{"compound": "amorphous oxide with a metal composition of In:Ga:Zn = 1:2:1", "system": "O atom (neighbours Ga at 1.81 Å (which has 5 O), Zn at 1.93 Å (4 O), In at 2.15 Å (5 O); 2.72 Å from the defect) at an O vacancy holding two H (charge 0; as two H on metals; the missing O was bonded to 2 In, 1 Ga and 1 Zn; nearest metals Zn at 2.1 Å, In at 2.2 Å, Ga at 2.3 Å, In at 2.4 Å and In at 3.3 Å)", "method": "LAK ΔSCF on r2SCAN geometries", "remark": "not checked against measurements; a learned potential made the glass", "O 1s core-level binding energy shift relative to the O average in the defect-free film [eV]": -0.60}